At the GGA-PBEsol level, a sodium-on-calcium substitution (Na_Ca) in Ca1 O6 Sr1 Ti2 in I-42m, No. 121 (substitution level 1/4) (remark: doubtful) shows a total spin magnetic moment of the cell of 0.162 μB and a largest atomic spin magnetic moment of 0.011 μB.
According to GGA-PBE, a lead-on-bismuth substitution (Pb_Bi) in monoclinic BiSbO4 in C2/c, No. 15 (25% Pb-doped) has a total spin magnetic moment of the cell of 1 μB and a largest atomic spin magnetic moment of 0.226 μB.
At the PBE+D3(BJ) level, S substituting for I (site 1 of 2) in 4H-CdI2 in P63mc (1 in 16) (remark: doubtful) shows a total spin magnetic moment of the cell of 1.001 μB.
According to PBE+D3(BJ), a lead-on-lithium substitution (Pb_Li) in H1 Li1 O1 in P4/nmm, No. 129 (doped at 1 in 8, biaxially strained by -1% in the (001) plane) (remark: doubtful) has a total spin magnetic moment of the cell of 0.938 μB.
According to HSE, substitutional boron (B_C) in diamond (C) (substitution level 1/32) (remark: doubtful) has a total spin magnetic moment of the cell of 0.250 μB and a largest atomic spin magnetic moment of 0.022 μB.
At the GGA-PBEsol level, a copper-on-manganese substitution (Cu_Mn) in Li1 Mn1 O4 P1 in I-4, No. 82 (substitution level 1/5) (remark: doubtful: the moment doesn't fit the electron count, so bands are partly filled on this k-mesh) shows a total spin magnetic moment of the cell of 19.49 μB and a largest atomic spin magnetic moment of 3.835 μB.
At the GGA-PBEsol level, Pb substituting for Al (site 3 of 3) in Al5PAs4 in I-4m2 (1 in 25) (remark: doubtful: the moment doesn't fit the electron count, so bands are partly filled on this k-mesh) shows a total spin magnetic moment of the cell of 0.749 μB and a largest atomic spin magnetic moment of 0.081 μB.
According to vdW-DF-cx, a boron-on-carbon substitution (B_C) in C1 Si1 in I-4m2, No. 119 (doped at 1 in 27, biaxially strained by +1% in the (001) plane) (remark: doubtful) has a total spin magnetic moment of the cell of 0.000 μB and a largest atomic spin magnetic moment of 0.000 μB.
At the GGA-PBE level, a carbon-on-nitrogen substitution (C_N) (site 4 of 4) in Al1 Ga1 In2 N4 in Pm, No. 6 (substitution level 1/16) shows a total spin magnetic moment of the cell of 0.923 μB and a largest atomic spin magnetic moment of 0.208 μB.
According to GGA-PBEsol, a neutral O vacancy (site 4 of 6) in Hf2ZrMoO8 in Amm2 (24-atom cell) has a total spin magnetic moment of the cell of 5.99 μB and a largest atomic spin magnetic moment of 2.494 μB.
According to GGA-PBE, As substituting for O (site 1 of 2) in ScAlO3 perovskite in Pnma (4.17% As) (remark: doubtful) has a total spin magnetic moment of the cell of 0.999 μB.
According to GGA-PBEsol, a germanium-on-aluminum substitution (Ge_Al) in Al1 O4 P1 in I-4, No. 82 (substitution level 1/5) has a total spin magnetic moment of the cell of 1 μB and a largest atomic spin magnetic moment of 0.175 μB.
At the PBE+D3(BJ) level, a tantalum-on-tungsten substitution (Ta_W) (site 1 of 2) in ordered W0.75Mo0.25S2 in P-6m2, No. 187 (16.7% Ta-doped) (remark: doubtful) shows a total spin magnetic moment of the cell of 0.167 μB and a largest atomic spin magnetic moment of 0.097 μB.
At the PBE+D4+U level, a zinc-on-gallium substitution (Zn_Ga) in Ga2 S2 Te1 in I41md, No. 109 (25% Zn-doped) (remark: doubtful: the moment doesn't fit the electron count, so bands are partly filled on this k-mesh) shows a total spin magnetic moment of the cell of 0.819 μB and a largest atomic spin magnetic moment of 0.224 μB.
At the vdW-DF2 level, a neutral O interstitial in ZnSiO3 in C2/m (30-atom cell) shows a total spin magnetic moment of the cell of 2 μB and a largest atomic spin magnetic moment of 1.248 μB.
According to GGA-PBE, a neutral missing arsenic atom (V_As) (next to 1 Al and 3 Ga) in ordered Ga0.5Al0.5As in P3m1, No. 156 (32-atom supercell at +2.4% (0001) epitaxial strain) (remark: doubtful) has a total spin magnetic moment of the cell of 0.333 μB and a largest atomic spin magnetic moment of 0.036 μB.
At the GGA-PBE level, a neutral native nickel interstitial (Ni_i) in Co1 Ni2 O6 Te1 in R3, No. 146 (supercell of 40 atoms) (remark: doubtful) shows a total spin magnetic moment of the cell of 14 μB and a largest atomic spin magnetic moment of 2.459 μB.
At the GGA-PBE level, Mo substituting for Nb (site 1 of 2) in TaNb2BiO10 in Amm2 (1 in 4) shows a total spin magnetic moment of the cell of 1 μB and a largest atomic spin magnetic moment of 0.136 μB.
According to LDA, an arsenic-on-selenium substitution (As_Se) (next to 3 W) in Mo1 Se2 Te2 W1 in P3m1, No. 156 (25% As-doped) (remark: doubtful) has a total spin magnetic moment of the cell of 0.464 μB and a largest atomic spin magnetic moment of 0.185 μB.
At the HSE level, a manganese-on-zinc substitution (Mn_Zn) in ordered Cd0.5Zn0.5Te in P3m1, No. 156 (substitution level 1/9) shows a total spin magnetic moment of the cell of 5 μB and a largest atomic spin magnetic moment of 4.474 μB.
According to HSE06@PBE, a neutral missing fluorine atom (V_F) (next to 2 Mg and 1 Zn) in ordered Mg0.5Zn0.5F2 in Cmmm, No. 65 (24-atom simulation cell, -2% equibiaxial strain parallel to (001), a {001} plane of the underlying tetragonal lattice) (remark: doubtful) has a total spin magnetic moment of the cell of 0.992 μB.
At the r²SCAN level, a gold-on-magnesium substitution (Au_Mg) in ordered Hg0.5Mg0.5Se in P3m1, No. 156 (substitution level 1/9) (remark: doubtful: the moment doesn't fit the electron count, so bands are partly filled on this k-mesh) shows a total spin magnetic moment of the cell of 0.503 μB and a largest atomic spin magnetic moment of 0.118 μB.
At the WC level, a neutral missing tantalum atom (V_Ta) (site 2 of 2) in Mn1 S8 Ta4 in P63/mmc, No. 194 (supercell of 26 atoms) shows a total spin magnetic moment of the cell of 8.009 μB and a largest atomic spin magnetic moment of 3.819 μB.
According to LDA, an iodine-on-sulfur substitution (I_S) (6-fold site) in a sheet of S3 Sb2 (with 16.7% iodine and -0.5% equibiaxial strain in the sheet plane) (remark: doubtful) has a total spin magnetic moment of the cell of 0.185 μB and a largest atomic spin magnetic moment of 0.030 μB.